fully quasi-harmonic phonons in HSE06 (with r²SCAN's k-mesh correction) run on CuZrNS (R-3m) finished: average linear thermal expansion coefficient at 300 K (HSE06, full QHA) = 12.8 10⁻⁶/K